Computed values

[LDA on r2SCAN+rVV10 geometries] antipolar Pbca Hf₀.₅Zr₀.₅O₂ (211) slab in vacuum (5 cation layers), Miller indices referred to a 10.0 × 5.2 × 5.1 Å cell, alternating Hf and Zr planes, 4 H₂O adsorbed per 90 Å² cell on each surface (remark: not checked against measurements; sensitive to the arrangement of H): magnitude of the difference between its faces' vacuum levels = 0.34 eV
[PBEsol on r2SCAN+rVV10 geometries] a free-standing (110) film of 8 cation layers cut from polar orthorhombic (Pca21) HfO2, polar axis c, with 5 H2O taken up on each face per 36 Å² cell (remark: not checked against measurements; some molecules are loosely bound and turn easily; sensitive to the arrangement of H): magnitude of the difference between its faces' vacuum levels = 0.21 eV
[PBEsol on r2SCAN+rVV10 geometries] free-standing TiO₂(110) thin film (rutile, P42/mnm, 4 cation layers), (2×1) cell, 4 H₂O(ads)/38 Å² on each side (remark: not checked against measurements; some molecules are loosely bound and turn easily; sensitive to the arrangement of H): magnitude of the difference between its faces' vacuum levels = 0.01 eV
[r2SCAN+rVV10] isolated slab with 6 metal-atom layers built from bulk P42/nmc ZrO₂ in the (001) orientation, reference cell for hkl: 3.6 × 3.6 × 5.2 Å, adsorbate loading per face: 1 HCl per 26 Å² (remark: not checked against measurements; the film left that phase as it relaxed, and what it became depends on the search; sensitive to the arrangement of H): magnitude of the difference between its faces' vacuum levels = 0.00 eV
[LDA on r2SCAN+rVV10 geometries] free-standing β-Ga₂O₃ (2̄01) slab (C2/m phase) with 6 cation layers, indexing cell 12.2 × 3.0 × 5.8 Å, surface cell 2×1, HF coverage per face: 4 per 45 Å² (remark: not checked against measurements; sensitive to the arrangement of H): magnitude of the difference between its faces' vacuum levels = 0.00 eV